crystal & system & theory & remark & transition level above valence band of monoclinic HfO2 (+3/+2) [eV] \\
\hline
an O vacancy with added 2 H near the interface of monoclinic HfO2(001) on amorphous SiO2 & 5.9 Å into the monoclinic HfO2 from interface 1 & TASK & one site in one model; one charge is only metastable; the passivant doesn't stay bonded at the defect; its depth differs with its charge; the same calculation in HSE06 missed its lab check & -1.03 \\